DFT results

At the transition-state theory on ωB97M-V//r2SCAN+rVV10 level, Mo(CO)6 adsorbed on a full inhibitor layer of benzotriazole (bound by benzotriazole + OH* → C6H4N3* + H2O; 2.1 per nm²), less one molecule per cell, on a-SiO₂ (4.1 OH/nm²) (A = 1.45 nm² per cell) (remark: not checked against measurements; one patch of a glass that a learned potential made; the reference layer relaxed to a lower form; the slab has a lower form; with estimated vibrations) shows an Arrhenius E_a for molecular desorption at 250 °C of 0.52 eV, a log10 of the first-order rate constant for molecular desorption in s⁻¹ at 150 °C of 10.2, a log10 of the first-order rate constant for molecular desorption in s⁻¹ at 250 °C of 11.4 and a log10 of the first-order rate constant for molecular desorption in s⁻¹ at 350 °C of 12.2.